r2SCAN run on Hf3Sb (I-4) finished: ρλ product along the least favorable axis = 63.6 ×10⁻¹⁶ Ω m²
r2SCAN run on ZnRhNi2Sc4 (R-3m) finished: ρλ product along the least favorable axis = 11.7 ×10⁻¹⁶ Ω m²
r2SCAN+rVV10 run on Ti4InTe8 (R-3m) finished: ρλ product along the least favorable axis = 260 ×10⁻¹⁶ Ω m², spin polarization P of the electric current = 55 %
r2SCAN run on Ti4FeRh5 (P4/mmm) finished: ρλ product along the least favorable axis = 32.4 ×10⁻¹⁶ Ω m², spin polarization P of the electric current = -5 %
r2SCAN run on YbH2 (P63/mmc) finished: ρλ product along the least favorable axis = 78.9 ×10⁻¹⁶ Ω m²
r2SCAN run on Ru2AcB2 (Fddd) finished: ρλ product along the least favorable axis = 32.2 ×10⁻¹⁶ Ω m²
r2SCAN run on Pt8Pd2Ge (C2/m) finished: ρλ product along the least favorable axis = 15.0 ×10⁻¹⁶ Ω m²
r2SCAN run on SnZnY (P6_3/mmc) finished: ρλ product along the least favorable axis = 83.7 ×10⁻¹⁶ Ω m²
r2SCAN+rVV10 run on Pt3ZnO8 (R-3m) finished: ρλ product along the least favorable axis = 96.9 ×10⁻¹⁶ Ω m², spin polarization P of the electric current = -100 %
r2SCAN run on NiZrAs (P-6m2) finished: ρλ product along the least favorable axis = 13.8 ×10⁻¹⁶ Ω m²
r2SCAN run on Pt7Ge2Sb (I4/mmm) finished: ρλ product along the least favorable axis = 31.0 ×10⁻¹⁶ Ω m²
r2SCAN run on RhYSi3 (Cmmm) finished: ρλ product along the least favorable axis = 28.3 ×10⁻¹⁶ Ω m²